Calculated properties

Within r2SCAN, a pair made of a Zr atom occupying an Al lattice site and a Ga atom occupying an Al lattice site (ZrAl–GaAl) in α-Al2O3 in R-3c, rhombohedral (charge +1) (remark: such values missed their lab check, which had only other elements) is found to have an initial-state Al 2p core-level shift (CLS) in binding energy vs. pristine bulk, mean over 3 atoms 2.9 Å from the defect centre of 0.36 eV and an initial-state Al 2p core-level shift (CLS) in binding energy vs. pristine bulk, mean over 2 atoms 3.0 Å from the defect centre of 0.47 eV.
A pair made of a Sc atom occupying an Al lattice site and a C atom occupying a N lattice site (ScAl–CN) in w-AlN (charge +3) was studied in r2SCAN (remark: such values missed their lab check, which had only other elements; an unsure alignment), where its initial-state Al 2p core-level shift ΔE_B with respect to the perfect crystal for the atom at 2.3 Å from the defect centre equals 1.14 eV, its initial-state Al 2p core-level shift ΔE_B with respect to the perfect crystal for the atom at 2.5 Å from the defect centre equals 1.72 eV, its initial-state Al 2p core-level shift ΔE_B with respect to the perfect crystal for the atom at 2.7 Å from the defect centre equals 2.02 eV, its initial-state Al 2p core-level shift ΔE_B with respect to the perfect crystal for the atom at 3.5 Å from the defect centre equals 1.74 eV, its initial-state Al 2p core-level shift ΔE_B with respect to the perfect crystal for the atom at 3.9 Å from the defect centre equals 1.62 eV and its initial-state Al 2p core-level shift ΔE_B with respect to the perfect crystal for the atom at 5.3 Å from the defect centre equals 1.75 eV.